According to DD-r2SCAN, a substitutional Ir atom in germanium (lowest-energy configuration for each charge state) has a lowest eigenvalue of the elastic dipole tensor in charge state 0 (positive for lattice expansion) of -4.2 eV, a P2 (q = 0), elastic dipole tensor eigenvalue with P1 ≤ P2 ≤ P3 (positive for expansion) of -3.3 eV and an elastic dipole tensor, max. principal value (q = 0, > 0 for expansion) of 3.6 eV.

According to LAK on r2SCAN geometries, Si3Ge (P-4m2) with Bi on 3.12% of the Ge sites (3.8×10²⁰ cm⁻³) (ordered alloy, periodic array of neutral dopants, at the undoped r2SCAN lattice, no spin-orbit coupling) (remark: the same calculation in HSE06 missed its lab check; the sampled k-points may miss some valleys) has an optical effective mass of the undoped host with the same number of electrons added in a jellium background of 0.440 m_0 and a Drude plasma frequency of the pristine host with the same electron concentration and a uniform compensating background of 1.09 eV.

At the HSE06 on r2SCAN geometries level, an In atom (bonded to 5 O and 1 H; to 6 O without the defect; 2.44 Å from the defect) at interstitial H (charge -1; as H on metal; nearest metals Zn at 1.7 Å, Zn at 2.0 Å, In at 2.4 Å, In at 2.8 Å and Ga at 3.6 Å) in amorphous indium gallium zinc oxide with an atomic ratio of In:Ga:Zn = 2:3:1 (remark: such values missed their lab check, which had only other elements; a learned potential made the glass; usually not the lowest form at this charge; includes a lasting rearrangement of the glass) shows a nuclear quadrupole interaction constant C_Q(¹¹⁵In) of 203 MHz.

At the DFT-PBEsol level, a single quintuple layer of Ga2Se2Te in the α-In2Se3 type with Se-Ga-Te-Ga-Se atomic sheets from the bottom (sixfold-coordinated metals with the central anion layer centred (AbCaB stacking), FE lattice constants) (remark: not checked against measurements; rough, as the gap is nearly or fully closed; the gap closes away from the polar form, so it's sensitive to the k-mesh; the polar form is unstable) shows a total energy minus that of the polar structure of 58.67 meV per 5-atom cell.

According to optB88-vdW//rev-vdW-DF2, Al(C2H5)3_ad → Al(C2H5)2_ad + C2H5_ad on Cl-precovered RuAl(100) (Al-term., 5.6 Cl_ad/nm²) (A = 1.07 nm²) (remark: the same calculation in rev-vdW-DF2 missed its lab check on clean surfaces' barriers; the search may have missed a lower arrangement of the layer) has an intrinsic activation energy of the surface step, from the adsorbed reactant of 0.26 eV.

According to DFT-r2SCAN, Ge on P's site in InAlP2 in P-4m2 has a nearest-neighbour distance dNN of Ge (neighbour: Al), charge +1 of 2.46 Å and a displacement of Ge from the lattice site in charge state +1 of 0.23 Å.

At the r2SCAN+rVV10 level, the band of the bend of SH bonded to Hf and Zn (the 2nd highest in wavenumber of 4 such; one mode per cell) at the reacting site after the step S-H* + HfCl4 → S-HfCl3* + HCl on zinc-blende ZnS(110), with one H2S for each top Zn, a third of them split into SH and H (1.2 nm² cell) (remark: the product may have lower forms) shows a wave number (harmonic) of 618 1/cm and a harmonic freq. (deuterated, H → D) of 453 1/cm.

According to r2SCAN+rVV10, a surface Zr atom (bonded to 6 O, and to Cl of the adsorbate; 1.5 Å below the adsorbate-free surface's top heavy atom; one of 2 alike) beside intact adsorbed AlCl3 on hydroxylated monoclinic ZrO2(-111), with 4.5 bridging OH per nm² (coverage 0.75 per nm²) (remark: a bond of the surface opens) has a shortest Zr–O bond of 2.05 Å, a max. Zr-O bond distance of 2.27 Å and a Zr–Cl bond length to the adsorbate of 2.70 Å.

According to detailed balance with unit sticking on optB88-vdW//rev-vdW-DF2, Ni(tmeda)Cl2 adsorbed on Al-terminated NiAl(100) (tmeda: tetramethylethylenediamine) (remark: the same calculation in rev-vdW-DF2 missed its lab check on binding energies; some starts fell apart, so it may be short-lived) has a log10 k_des(200 °C) in s⁻¹ of -38.3, a log10 k_des(300 °C) in s⁻¹ of -28.6 and a log10 k_des(400 °C) in s⁻¹ of -21.8.

According to r2SCAN+rVV10, Er-doped polar orthorhombic HfO2 (Pca2₁) with Er on 6.25% of cation sites and charge-compensating vacancies on 1.56% of O sites ((111) epitaxial film, biaxial strain of 0%, alloy modelled by one Hf30Er2O63 SQS, spatially uniform switching via a tetragonal structure) (remark: this method missed its lab check; real films switch at far lower fields) has an intrinsic coercive field for forward switching, from the steepest slope of the energy path of 15.0 MV/cm and a theoretical intrinsic coercivity from the steepest slope of the polarization-reversal path, backward of 13.8 MV/cm.

According to r2SCAN-D4/SMD//B3LYP-D4, the aqueous reaction SiF3(CH=CH2) + H2O → CH2(=CH2) + SiF3(OH) (non-ionized species at 1 mol·L⁻¹ in pure water, solvent not modeled explicitly) (remark: checked against only a few measurements) has a free energy of reaction ΔGr (T = 25 °C) of -95.0 kJ mol⁻¹.

According to DFT-PBEsol, one adsorbed S atom on an Mo(211) substrate (remark: the same calculation in r2SCAN+rVV10 missed its lab check on barriers) has a surface migration energy by the hopping mechanism, easiest direction of 0.355 eV and an Ea for hopping along the second-fastest diffusion direction of 0.425 eV.

According to HISS, the P-P pair (P_C–P_Si) in 4H-carborundum in P63mc (on a hexagonal C lattice site and a quasi-cubic Si lattice site, total spin moment 0 μB in the +2 charge state and 1 μB in the +1 charge state) (remark: one charge is never the lowest (negative U); the pair isn't bound at some charges; from an extrapolated curve; such values missed their lab check) has a structural relaxation energy of the q = +1 state from the atomic positions of the q = +2 state of 0.52 eV and a Huang–Rhys factor in charge state +1, starting from the geometry of charge state +2 of 10.

At the LAK on r2SCAN geometries level, an O atom (bonded to 2 In and 1 Ga; 2.70 Å from the defect) at an O vacancy with one H 2.5 Å away (charge -1; as H on metal; the missing O was bonded to 4 In; the metals nearest to the vacant site are In at 1.9 Å, In at 2.0 Å, In at 2.0 Å, In at 2.4 Å and In at 3.7 Å) in amorphous indium gallium zinc oxide with an atomic ratio of In:Ga:Zn = 4:1:1 (remark: such values missed their lab check; a learned potential made the glass; the structure isn't a minimum in HSE06; it may ionize in a larger cell; metals trap two of the electrons, and in HSE06 such forms are almost never as stable as charge +1; includes a lasting rearrangement of the glass) shows a ¹⁷O quadrupole coupling constant (C_Q) of 5.73 MHz.

According to HSE06 ΔSCF on r2SCAN+rVV10 geometries, an O atom (in CHNiO2; bonded to C and Ni; one of 2 alike) of the adsorbed product of the step O-Ni(C5H5)* + HCOOH → O-Ni(O2CH)* + CpH (earlier: NiCp2 binds at O-H and loses Cp as CpH) on α-cristobalite SiO2(101) surface with 4.9 single silanol groups per nm² (surface coverage 0.61 nm⁻²) (remark: its lab check passed, but had no case like this; the product may have lower forms) has an O 1s binding energy (referenced to the vacuum level of the adsorbate-free surface, calibrated to one measured line) of 538.10 eV and a XPS chemical shift of O 1s from the substrate component of 0.14 eV.

According to r2SCAN+rVV10, XeF2 adsorbed on the bare (111) facet of Pd (molecular adsorption, coverage 0.95 nm⁻²) (remark: this method missed its lab check; at best metastable, as a reacted form is lower in r2SCAN+rVV10) has an E_slab+ads − E_slab − E_ads,free of -0.52 eV.

According to ωB97M-V/SMD//B3LYP-D4, the first intermediate in the aqueous cleavage of the Si-Si bond of SiF3-SiF3 (a cluster model of silicon) by HF2⁻ (3 further explicit waters, etchant at 1 mol/L, associative path; at this point: adduct) has a WBI of the Si–Si bond to the leaving group of 0.81, a q_IAO(central Si) of 1.65 e and a net atomic charge of the leaving Si from IAO population analysis of 1.55 e.

According to DD-r2SCAN, Se at the O position in beta-gallia in C2/m (O site surrounded by 3 Ga atoms averaging 1.91 Å away, m_tot(q = +2) = 0 μB, m_tot(q = +1) = 1 μB) (remark: a lower electronic state was found; one charge is never the lowest (negative U); the host also self-traps holes; such values missed their lab check) has an E_abs for hole photoemission to the valence band from q = +2 (vertical) of 4.97 eV.

At the harmonic transition-state theory on RPBE//rev-vdW-DF2 level, the reaction HCOOH* → HCO* + OH* on Ir(211) precovered with 1.6 hfac per nm² (1.82 nm² cell, hfac: hexafluoroacetylacetonate) (remark: the barrier may be too high, as the path starts above the reactants' lowest state) shows a log10(k1/s⁻¹), forward step, T = 200 °C of -1.0, a log10(k1/s⁻¹), forward step, T = 300 °C of 1.2, a log10(k1/s⁻¹), forward step, T = 400 °C of 2.8 and a log10(k_rev/s⁻¹) at 300 °C, per site at unit coverages of -3.1.

At the r2SCAN on HSE06 geometries level, the Mo-O pair (Mo_In–O_i) in cubic indium sesquioxide (charge 0, spin 1/2, on the In site with 6 O at a mean 2.19 Å, about C1 symmetry, nucleus: In with 6 O at 2.13 to 2.31 Å, 3.31 Å from the atom with the most spin) shows a quadrupolar coupling constant CQ of ¹¹⁵In of 179 MHz and an integrated spin magnetization in the atom's Voronoi volume of 0.011 electrons.

According to ωB97M-V//ωB97X-D3(BJ), gaseous Cr(CO)3(NCMe) (name: (acetonitrile)tricarbonylchromium) (remark: not checked against measurements; a ground state's spin is unsure) has an AIE (cation rearranges) of 5.52 eV.

According to ωB97X-D3(BJ), the product-side complex in the gas-phase protolytic ligand exchange Rh(OH)2F4 + H2O → Rh(OH)3F3 + HF (spin quartet) has a r_Rh–F (bond cleaved in the reaction) of 3.50 Å, a Mayer bond order of the Rh–F bond broken in the reaction of 0.00, a r_H–O (bond cleaved in the reaction) of 3.02 Å, a Mayer bond order of the H–O bond broken in the reaction of 0.00, a separation of the rhodium and oxygen atoms between which the reaction forms a bond of 1.91 Å and a Rh-O Mayer bond order (bond formed by the reaction) of 0.86.

At the PBEsol ΔSCF on r2SCAN+rVV10 geometries level, a surface Si atom (bonded to 3 Si, and to Si of the adsorbate; 0.4 Å below the adsorbate-free surface's top heavy atom) beside intact adsorbed SiH2(NEt2)2 on clean Si(100)-p(2×2) surface with asymmetric dimers (surface coverage 0.42 nm⁻²) (remark: its lab check passed, but had no case like this; partly dissociated, with a bond stretched by over 18%; at best metastable, as a reacted form is lower) shows a Si 2p3/2 binding energy (referenced to the vacuum level of the adsorbate-free surface, calibrated to one measured line) of 104.31 eV and a XPS chemical shift of Si 2p3/2 from the substrate component of -0.03 eV.

At the DFT-r2SCAN level, the interstitially O-doped (101) twin boundary in MnP-type NiSi (areal solute density 0.99 atoms/nm²) (remark: not checked against measurements; a lower structure may exist) shows a segregation energy at the most favorable site relative to the corresponding bulk NiSi site, negative if segregating of -1.94 eV.

At the DFT-HSE06 level, Ge on Y's site next to interstitial H in cubic Y2O3 in Ia-3 (charge +1, spin 1/2, on the Y site with 6 O at a mean 2.28 Å, about C1 symmetry, nucleus: H with 1 O at 0.98 Å and 2 Y at 2.58 to 2.73 Å, part of the defect, 2.11 Å from the atom with the most spin) (remark: this charge is never the stable one) shows an isotropic component of the ¹H hyperfine tensor of -21.7 MHz, a ¹H anisotropic hyperfine constant b (A∥ = a + 2b) of 24.2 MHz, an integrated spin magnetization in the atom's Voronoi volume of 0.160 electrons, a local s-channel spin population (PAW-sphere projection) of -0.004 electrons and a Np↑ − Np↓ in the atom's PAW sphere of 0.014 electrons.

According to r2SCAN+rVV10, a Se atom (in HSe; bonded to H, and to 2 Ta of the surface) of reacted H2Se (split into HSe (on Ta) and H (on N)) on distorted form of the adsorbate-free c-TaN(100) surface (surface coverage 0.65 nm⁻²) (remark: the thin slab distorts; the surface is metastable, as it has a lower form; other products may be lower) has a bonded Se–H distance of 1.47 Å, a shortest Se–Ta bond length to the surface of 2.73 Å, a maximum bond length r_max(Se–Ta_surf) of 2.96 Å and a vertical distance above the highest heavy atom of the adsorbate-free surface of 1.8 Å.

According to BEEF-vdW on rev-vdW-DF2 geometries, an ordered monolayer of the sulfonic acid C12H26O3S (R-SO3H → RSO3* + ½ H2, R = dodecyl) on clean Ta(110) single-crystal surface (4.35 molecules/nm², 1 per cell) (remark: not checked against measurements) has a reaction energy per molecule relative to the uncoated surface and gas-phase molecules (negative = favorable) of -3.02 eV and a work function Φ of the uncoated substrate of 5.01 eV.

At the HSE06 on r2SCAN geometries level, N on P's site at the B core of the 30° Shockley partial in BP in F-43m (Burgers vector 1/6⟨112⟩, line along ⟨110⟩, glide plane (111), core structure: glide set, with its core atoms paired along the line, one defect per 12.8 Å of line) (remark: not checked against measurements) shows a stable q (core site, EF − EV = Eg/2) of 0.00 e and a ground-state charge of the defect in bulk material away from the dislocation, EF at the middle of the band gap of 0.00 e.

At the r2SCAN+rVV10 level, the reaction S-S + CH3OH → S-OCH3 + H-S of one molecule with one S-S bond in a-GeS2 (at one 2.06 Å bond picked for a low transition state, with the attacked S bonded to 1 S and 1 Ge, and the leaving S to 1 S and 1 Ge at an angle of 93° to the bond, in the product) (remark: a learned potential made the glass) shows a d(S_attacked–S_leaving) of 3.40 Å, a distance between the attacked S and the O of the molecule of 1.66 Å, a distance between the attacking molecule's oxygen and the transferring hydrogen of 4.66 Å and a leaving S–transferred H separation of 1.35 Å.

According to r2SCAN+rVV10//rev-vdW-DF2, the reaction Rh(Me-amd)(CO)2* → Rh(Me-amd)(CO)* + CO* on Rh(111) precovered with 10.2 Si per nm² (1.57 nm² cell, Me-amd: N,N'-dimethylacetamidinate) (remark: the same calculation in rev-vdW-DF2 missed its lab check on clean surfaces' barriers; the barrier may be too high, as the path starts above the reactants' lowest state; the slab's lower magnetic state isn't used; it binds differently on the clean surface) has a change in apparent activation energy relative to the clean surface, both measured from the gas phase of 0.72 eV.

At the DFT-PBEsol level, the band of the rock of NH2 bonded to Si (2 modes per cell) at the reacting site before the step N-H* + SiMe3(NMe2) → N-SiMe3* + HNMe2 on β-Si3N4(10-10) with 4.5 NH2 and 4.5 NH per nm² (1.3 nm² cell) (remark: not checked against measurements) shows an IR intensity per cell with the field normal to the surface of 0.6 km/mol.

According to DFT-HSE06, Sb at the Se position in triclinic ordered GeSe0.25S0.75 in P-1 (ordered alloy) (remark: not checked against measurements) has a (+/0) level relative to the valence band maximum of 0.10 eV, a (+/0) level's depth below the conduction band minimum of 1.53 eV, a (0/-) level relative to the valence band maximum of 0.47 eV and a (0/-) level's depth below the conduction band minimum of 1.17 eV.